Q: What does r2SCAN shifted to the HSE06 gap give for LiGe₃P₃ (space group Pmc2₁, orthorhombic)?
A: The calculated onset above band gap is 0.49 eV, the onset of direct absorption at 10 per μm is 2.63 eV, the direct absorption at 589 nm is 2.2 per μm and the efficiency of an ideal solar cell 0.5 μm thick by direct absorption is 16.4 %.

Q: What does r2SCAN+rVV10 shifted to the HSE06 gap give for CsNaBi (space group P1̄, triclinic)?
A: The calculated onset above band gap is 0.31 eV, the onset of direct absorption at 10 per μm is 1.48 eV, the direct absorption at 589 nm is 7.2 per μm and the efficiency of an ideal solar cell 0.5 μm thick by direct absorption is 11.0 %.